{"compound": "Cs₂BrClF₄", "space_group": "P2/m, No. 10", "method": "r²SCAN", "formation enthalpy [eV/atom]": -1.9}
{"compound": "HfZrN", "space_group": "Pmn2₁, No. 31", "method": "PBEsol", "remark": "without LO-TO splitting", "maximum zone-center phonon frequency (no LO-TO splitting) [cm⁻¹]": 563}